Calculated properties

With r2SCAN, we obtain for Al<sub>3</sub>Au<sub>2</sub>Hf<sub>3</sub>Ni (space group No. 189) a Hf 5d PDOS at E<sub>F</sub> (states/eV/Hf atom) of 0.53, a Ni 3d PDOS at E<sub>F</sub> (states/eV/Ni atom) of 0.19, an Au 5d PDOS at E<sub>F</sub> (states/eV/Au atom) of 0.081 and an Al 3p PDOS at E<sub>F</sub> (states/eV/Al atom) of 0.24. With r2SCAN, we obtain for As<sub>6</sub>CoRu (space group No. 12) a Co 3d PDOS at E<sub>F</sub> (states/eV/Co atom) of 0.43, a Ru 4d PDOS at E<sub>F</sub> (states/eV/Ru atom) of 1.09, an As 4s PDOS at E<sub>F</sub> (states/eV/As atom) of 0.007 and an As 4p PDOS at E<sub>F</sub> (states/eV/As atom) of 0.29. With r2SCAN, we obtain for Cu<sub>3</sub>Ga<sub>5</sub>La<sub>2</sub> (space group No. 115) a La 5d PDOS at E<sub>F</sub> (states/eV/La atom) of 0.67, a La 4f PDOS at E<sub>F</sub> (states/eV/La atom) of 0.097, a Cu 3d PDOS at E<sub>F</sub> (states/eV/Cu atom) of 0.10, a Ga 4s PDOS at E<sub>F</sub> (states/eV/Ga atom) of 0.057 and a Ga 4p PDOS at E<sub>F</sub> (states/eV/Ga atom) of 0.26. With r2SCAN+rVV10, we obtain for Sn6As2TeS3 (space group C2/m) a S 3p PDOS at E<sub>F</sub> (states/eV/S atom) of 0.29. Calculations on Al<sub>4</sub>Pd<sub>3</sub>Pt (space group No. 146) with r2SCAN yield a Pd 4d PDOS at E<sub>F</sub> (states/eV/Pd atom) of 0.12, a Pt 5d PDOS at E<sub>F</sub> (states/eV/Pt atom) of 0.17 and an Al 3p PDOS at E<sub>F</sub> (states/eV/Al atom) of 0.23. With r2SCAN, we obtain for Fe<sub>4</sub>P<sub>2</sub>Sc (space group No. 136) a Sc 3d PDOS at E<sub>F</sub> (states/eV/Sc atom) of 0.34, a Fe 3d PDOS at E<sub>F</sub> (states/eV/Fe atom) of 0.82 and a P 3p PDOS at E<sub>F</sub> (states/eV/P atom) of 0.23. Calculations on AlNi<sub>5</sub>Te<sub>2</sub> (space group No. 139) with r2SCAN+rVV10 yield a Ni 3d PDOS at E<sub>F</sub> (states/eV/Ni atom) of 0.38, an Al 3p PDOS at E<sub>F</sub> (states/eV/Al atom) of 0.098, a Te 5s PDOS at E<sub>F</sub> (states/eV/Te atom) of 0.004 and a Te 5p PDOS at E<sub>F</sub> (states/eV/Te atom) of 0.37. Calculations on AgBr<sub>4</sub>Cl<sub>2</sub>Cs<sub>2</sub>Cu (space group No. 139) with r2SCAN+U+rVV10 yield an Ag 4d PDOS at E<sub>F</sub> (states/eV/Ag atom) of 0.16, a Cu 3d PDOS at E<sub>F</sub> (states/eV/Cu atom) of 0.11, a Br 4p PDOS at E<sub>F</sub> (states/eV/Br atom) of 0.089 and a Cl 3p PDOS at E<sub>F</sub> (states/eV/Cl atom) of 0.11. With r2SCAN, we obtain for ordered Mg<sub>0.5</sub>Zn<sub>2.5</sub>Pd<sub>2</sub> (space group No. 123) a Pd 4d PDOS at E<sub>F</sub> (states/eV/Pd atom) of 0.19 and a Zn 3d PDOS at E<sub>F</sub> (states/eV/Zn atom) of 0.006. Calculations on Au<sub>10</sub>BiSr (space group No. 47) with r2SCAN yield a Sr 4d PDOS at E<sub>F</sub> (states/eV/Sr atom) of 0.28, an Au 5d PDOS at E<sub>F</sub> (states/eV/Au atom) of 0.081, a Bi 6s PDOS at E<sub>F</sub> (states/eV/Bi atom) of 0.009 and a Bi 6p PDOS at E<sub>F</sub> (states/eV/Bi atom) of 1.25. Calculations on La2Ni12Si7 (space group P-6) with r2SCAN yield a La 5d PDOS at E<sub>F</sub> (states/eV/La atom) of 0.50, a La 4f PDOS at E<sub>F</sub> (states/eV/La atom) of 0.062, a Ni 3d PDOS at E<sub>F</sub> (states/eV/Ni atom) of 0.39 and a Si 3p PDOS at E<sub>F</sub> (states/eV/Si atom) of 0.27. Calculations on BaGa<sub>3</sub>PdPt (space group No. 63) with r2SCAN yield a Ba 5d PDOS at E<sub>F</sub> (states/eV/Ba atom) of 0.62, a Pd 4d PDOS at E<sub>F</sub> (states/eV/Pd atom) of 0.19, a Pt 5d PDOS at E<sub>F</sub> (states/eV/Pt atom) of 0.22, a Ga 4s PDOS at E<sub>F</sub> (states/eV/Ga atom) of 0.044 and a Ga 4p PDOS at E<sub>F</sub> (states/eV/Ga atom) of 0.42.